H2O adsorbed on bare monoclinic ZrO2(-111), coverage 0.75 per nm², intact by r²SCAN+rVV10 (remark: at best metastable, as a reacted form is lower in r2SCAN+rVV10) → minimum O-Zr distance between adsorbate O and surface Zr 2.26 Å, r_min(H···O), hydrogen bond O–H···O with adsorbate as H donor 1.51 Å, largest Δd(O-H) on adsorption 0.079 Å